2H-InAs by DFT-r2SCAN → shear modulus 28 GPa, Young's modulus 73 GPa; vs experimental value: InAs (F-43m): shear modulus 28 GPa, Young's modulus 74 GPa
BaCa2Te3 in No. 164 by r²SCAN+rVV10 → shear modulus 23 GPa, Young's modulus 58 GPa